First-principles data

## TbIr2P [Pnma], (210) surface
DFT (r2SCAN) results
work function: 4.00 eV

## BiSnNb2S4 (100) surface [#14]
r²SCAN+rVV10 results
work function: 6.18 eV

## Th3PaC4 (110) surface [#123]
r²SCAN+rVV10 results
work function: 2.43 eV

## U4Zr5C9 (310) surface [#12]
DFT (r2SCAN) results
work function: 2.65 eV

## Sc2AsP [P4/nmm], (001) surface
DFT (r2SCAN) results
work function: 4.44 eV

## MoB4 (10-17) surface [#166]
DFT (LDA) results
work function: 5.14 eV

## CrCoB (201) surface [#62]
DFT (r2SCAN) results
work function: 4.51 eV

## LiLaPd6B [P42/mmc], (101) surface
DFT (r2SCAN) results
work function: 4.04 eV

## TaO (001) surface [#12]
DFT (r2SCAN) results
work function: 3.98 eV

## LaSc2TlN (110) surface [#123]
DFT (r2SCAN) results
work function: 3.34 eV

## HfNi4Si2 (211) surface [#136], ISPIN = 1
DFT (r2SCAN) results
work function: 4.67 eV

## Ta5GaSi3 [Pnma], (031) surface
DFT (r2SCAN) results
work function: 4.46 eV

## BiIn3Te2 (001) surface [#139]
r²SCAN+rVV10 results
work function: 4.34 eV

## NbCoP (210) surface [#62]
DFT (r2SCAN) results
work function: 4.36 eV

## Ti2Mo2N5 [C2/m], (30-1) surface
DFT (r2SCAN) results
work function: 3.71 eV

## Sr2Ga3Ge [Fmmm], (010) surface
DFT (r2SCAN) results
work function: 2.22 eV